Computed values

## hexagonal Zr$_{18}$Ti$_{5}$Mo$_{3}$Co$_{2}$ in P$\bar{6}$m2, No. 187
r²SCAN results
remark: the magnetic order is undecided
largest atomic magnetic moment: 0.75 μB
μ_0M_s: 0.12 T
abs((N_↑ − N_↓)/(N_↑ + N_↓)) at E$_{F}$: 10 %
energy of the lowest non-ferromagnetic order relative to the ferromagnetic state: 2 meV per magnetic atom